With PBEsol+DMFT, we obtain for PdNiCu (space group I4mm) a largest screened d-shell local moment in the paramagnetic phase of 0.536 Bohr magnetons, a largest instantaneous d-electron local moment of 1.028 Bohr magnetons and an effective mass enhancement of 2.628.
Calculations on the (110) surface of FeNiZn2 (space group P4/mmm) (5.5 Å film) with PBEsol+DMFT yield a largest screened d-shell local moment in the paramagnetic phase of 2.264 Bohr magnetons and a largest instantaneous d-electron local moment of 2.507 Bohr magnetons.
With PBEsol+DMFT, we obtain for MnPRh (space group Pnma) a largest screened d-shell local moment in the paramagnetic phase of 3.000 Bohr magnetons and a largest instantaneous d-electron local moment of 3.286 Bohr magnetons.
Calculations on HfN₆V₂Zr₃ (space group P1̄) with PBEsol+DMFT yield a largest screened d-shell local moment in the paramagnetic phase of 1.369 Bohr magnetons and a largest instantaneous d-electron local moment of 2.148 Bohr magnetons.